First-principles data

C3 Re2 W2 in R-3m was studied in r2SCAN meta-GGA, where its density equals 16.97 g/cm^3, its formation energy with respect to competing phases equals 78 meV per atom, its crystal binding energy relative to isolated atoms equals 7.75 eV/atom and its D(E_F) equals 0.30 per eV per atom.
Within r²SCAN+rVV10, CsAu2P in P4/nmm is found to have a density of 8.15 g/cm^3, a formation energy with respect to competing phases of 11 meV per atom and a crystal binding energy relative to isolated atoms of 3.42 eV/atom.